Calculated properties

At the PBEsol ΔSCF on r2SCAN+rVV10 geometries level, an O atom (in C5H14NOSn; bonded to H and Sn, and to Zn of the surface; donating an H bond to O) of the adsorbed product of the step O-Sn(iPr)(NMe2)2* + H2O → O-Sn(iPr)(NMe2)(OH)* + HNMe2 (earlier: Sn(iPr)(NMe2)3 binds at O-H and loses NMe2 as HNMe2) on hydroxylated (0001) slab of wurtzite ZnO (bridging OH: 5.6 nm⁻²) (coverage 0.92 per nm²) (remark: not checked against measurements; the slab has an unscreened polarization field; the product may have lower forms) shows a ΔBE(O 1s) vs. gas-phase H2O (reference O bonded to 2 H) of -5.37 eV.
According to r2SCAN+rVV10, the band of the N-H stretch of weakly hydrogen-bonded NH2 bonded to Hf and Si (one mode per cell) at the reacting site after the step N-H* + HfCl4 → N-HfCl3* + HCl on (101) surface of α-cristobalite SiO2 with 4.9 NH2 groups per nm² (1.6 nm² cell) (remark: one of several forms of this termination; the product may have lower forms) has an average length of the bonds undergoing the stretching vibration of 1.023 angstrom, an axial component of the bond's Cartesian interatomic force constant of 38.2 eV/Å² and a hydrogen-to-nitrogen distance in the hydrogen bond of 2.52 angstrom.